Within optB88-vdW on rev-vdW-DF2 geometries, an ordered monolayer of the phosphonic acid C12H27O3P (R-PO(OH)2 → RPO3H* + ½ H2, R = dodecyl) on bare Ag(111) (3.47 molecules per nm², 1 per cell) (remark: not checked against measurements; noisy by about 0.05 eV) is found to have a work function Φ of the uncoated substrate of 4.82 eV.
The initial uptake of tricarbonyl(1,3-cyclohexadiene)ruthenium after the inhibitor butanal (100 Pa; a full layer wherever it stays) on bare Ru(0001) versus methylated amorphous SiO2 (a model of SiOCH), with 2.8 Si-CH3 and 1.4 OH per nm² (precursor at 10 Pa) was studied in transition-state theory on r²SCAN+rVV10 (no better than guessing on published processes) (remark: this method missed its lab check on sticking probabilities; first steps on ideal surfaces, not a film's selectivity; one patch of a glass that a learned potential made; the limits are for a further step that takes 1 s or no time; the slab may have a lower form; this approach missed its lab check on selectivity; uptake on Ru(0001) may be too high), where its lower limit of log_10[R_uptake(Ru(0001))/R_uptake(SiOCH)] at 150 °C equals 0.7, its lower limit of log_10[R_uptake(Ru(0001))/R_uptake(SiOCH)] at 250 °C equals 0.3, its lower limit of log_10[R_uptake(Ru(0001))/R_uptake(SiOCH)] at 350 °C equals 0.1, its upper limit of the common logarithm of the uptake rate on Ru(0001) divided by that on SiOCH, 150 °C equals 1.8, its upper limit of the common logarithm of the uptake rate on Ru(0001) divided by that on SiOCH, 250 °C equals 2.4 and its upper limit of the common logarithm of the uptake rate on Ru(0001) divided by that on SiOCH, 350 °C equals 1.6.
An O atom (bonded to 1 In and 2 Zn at 1.91 to 2.03 Å) in non-crystalline In-Zn oxide of metal composition In:Zn = 1:1 (quenched structure 2, no defects) was studied in r²SCAN with semicore states (remark: such values missed their lab check; a learned potential made the glass), where its NQCC C_Q for ¹⁷O equals 4.42 MHz.
the gas-phase reaction BMeCl2 → BCl2 + Me was studied in ωB97M-V//PBE0-D3(BJ) (remark: not checked against measurements), where its bond dissociation enthalpy, ΔH_298 equals 452.1 kJ mol⁻¹, its ΔG_rxn at 298 K and 1 bar equals 406 kJ mol⁻¹, its ΔG_rxn at 500 K and 1 bar equals 373 kJ mol⁻¹ and its ΔG_rxn at 700 K and 1 bar equals 340 kJ mol⁻¹.
Within RPBE//rev-vdW-DF2, the decomposition of surface-bound CH2CHCHCH2 to surface-bound CH2CHCCH2 and hydrogen adatom on Ir(211) is found to have an activation energy from the adsorbed reactant of 1.00 eV and an apparent activation barrier, referenced to the gas-phase reactant of -1.25 eV.
near-interface N vacancy in Al2O3/Al0.25Ga0.75N(0001) (4.0 Å into Al0.25Ga0.75N from interface 1, Ga face (0001) of Al0.25Ga0.75N against Al2O3, site bonded to 2 Al + 2 Ga) was studied in HSE06 (remark: one site in one model), where its spin-only total magnetic moment of the supercell, charge state 0 equals 1 μ_B, its minimum Al-Ga distance across the vacancy (q = 0) equals 2.99 Å and its maximum Hirshfeld spin moment on a single atom (Ga), charge state 0 equals 0.21 μ_B.
Within a collision-limit estimate on ωB97M-V//PBE0-D3(BJ), the gas-phase reaction GaI → Ga + I (remark: not checked against measurements; spin-orbit coupling is treated only roughly) is found to have a log10(k∞,max/s⁻¹) at 200 °C of -20.6, a log10(k∞,max/s⁻¹) at 300 °C of -14.5 and a log10(k∞,max/s⁻¹) at 400 °C of -10.2.
A substitutional Pd impurity in diamond cubic Si (charge +1, spin 1/2, about C3v symmetry, nucleus: Si with 4 Si at 2.35 to 2.36 Å, 5.85 Å from the atom with the most spin, mean of 3 alike) was studied in HSE06, where its site spin magnetisation (Voronoi-cell integration) equals 0.012 electrons, its site-projected net spin of s character (PAW sphere) equals 0.001 electrons and its spin-up minus spin-down p occupation in the atom's PAW sphere equals 0.005 electrons.